DFT results

| Formula | Symmetry | Method | Remark | E_form [eV atom⁻¹] |
|---|---|---|---|---|
| Rb4ZrTiAs4 | #23 | HSE | - | -0.77 |
| HfZr2S2Te3Se | #1 | PET-MAD-S 1.6 (machine-learned potential) | doubtful: it includes the strain energy of another functional's geometry | -1.39 |
| Zr2VNiGe2 | #115 | GGA-PBEsol | - | -0.69 |
| LaLuAl2O6 | #44 | MACE-MPA-0 (machine-learned potential) | - | -3.45 |
| CdZn4Se5 | I4/mmm | PET-OMat-S (machine-learned potential) | - | -0.40 |
| Pd9NiCu2 | P4/mmm | PET-OMat-S (machine-learned potential) | - | -0.04 |
| PdPt2Si4 | #166 | GGA-PBEsol | - | -0.54 |
| CoFe7 | #225 | HSE | doubtful: it includes the strain energy of another functional's geometry | 0.06 |